| Formula | Space group | Case | Method | Remark | ²⁹Si a<sub>iso</sub> [MHz] | b(²⁹Si) (A∥ = a + 2b) [MHz] |
|---|---|---|---|---|---|---|
| diamond cubic Si | #227 | interstitial carbon paired with interstitial carbon (C<sub>i</sub>–C<sub>i</sub>), charge -1, spin 1/2, about Cs symmetry, nucleus: Si with 4 Si at 2.32 to 2.36 Å, 5.12 Å from the atom with the most spin, mean of 2 alike | r2SCAN on HSE06 geometries | the isotropic part lacks core polarization | -18.7 | -1.88 |